crystal & space group & case & theory & remark & E$_{f}$ [eV/atom] & expt. \\
\hline
Hg4SeTeS2 & Pmm2 & - & LDA & - & -0.21 & - \\
LiVOS & R3m & - & GGA-PBEsol & - & -1.64 & - \\
YLuO$_{3}$ & R3c & - & MACE-MPA-0+D3(BJ) (machine-learned potential) & - & -3.84 & - \\
ordered Hf$_{0.5}$Ti$_{0.5}$Si$_{2}$ & Amm2 & - & GGA-PBE & doubtful: it includes the strain energy of another functional's geometry & -0.57 & - \\
ZrBe$_{5}$ & R32 & - & PET-OMAD-S (machine-learned potential) & - & 0.33 & - \\
BaSrPt2Sb6 & Amm2 & - & GGA-PBEsol & doubtful: it includes the strain energy of another functional's geometry & -0.54 & - \\
W2SSe2Te & Cm & sheet, 1 layer & r2SCAN+D3(BJ) & - & -0.46 & - \\
Sr$_{6}$AlInN$_{6}$ & P$\bar{6}$ & - & GGA-PBEsol & - & -0.72 & - \\
MgCdZn$_{2}$O$_{4}$ & P3m1 & - & LDA & doubtful: it includes the strain energy of another functional's geometry & -1.91 & - \\
FePtAs & P-62m & - & r²SCAN & doubtful: it includes the strain energy of another functional's geometry & 0.02 & - \\
β-Ge$_{3}$N$_{4}$ & P6$_{3}$/m & - & PBE+D3 & doubtful: it includes the strain energy of another functional's geometry & -0.07 & Ge3N4 (phase not stated): formation enthalpy -68.2 kJ/mol (298 K) \\
cubic La$_{2}$O$_{3}$ & Ia$\bar{3}$ & - & GGA-PBE & - & -3.47 & La2O3 (hexagonal, P-3m1): formation enthalpy -428.7 kcal/mol, or -3.718 eV/atom (298.15 K) \\
InGaP2 & Pmc21 & - & PBEsol+D3(BJ) & doubtful: it includes the strain energy of another functional's geometry & -0.22 & - \\
ordered Ta$_{0.5}$Nb$_{0.5}$C & P$\bar{6}$m2 & - & LDA & - & -0.22 & - \\
cubic Cs$_{2}$ZrI$_{6}$ & - & - & GGA-PBEsol & - & -1.47 & - \\
CaSnO3 & R-3 & - & GGA-PBE & - & -2.27 & - \\
GaAl$_{4}$AsSb$_{4}$ & P1 & - & GGA-PBE & doubtful: it relaxed to a cell whose proportions differ from the given one's by over 8% & -0.21 & - \\
Ti$_{2}$Ni$_{2}$PtSi & P2$_{1}$/m & - & GGA-PBE & - & -0.68 & - \\
MoSeTe & R3m & - & PBE+D3(BJ) & - & -0.46 & - \\
WTiMo2Te8 & Pm & - & vdW-DF2 & doubtful: it includes the strain energy of another functional's geometry & 0.08 & - \\
Hf$_{2}$ZrC$_{3}$ & Immm & - & PET-MAD-S 1.6 (machine-learned potential) & - & -1.10 & - \\
CoNi$_{2}$Fe & P4/mmm & - & GGA-PBEsol & - & -0.06 & - \\
ordered SrTe$_{0.25}$Se$_{0.75}$ & Pm$\bar{3}$m & - & PET-OMAD-S (machine-learned potential) & - & -1.96 & - \\
PtNiGeSi & P4mm & - & GGA-PBE & doubtful: it includes the strain energy of another functional's geometry & -0.34 & - \\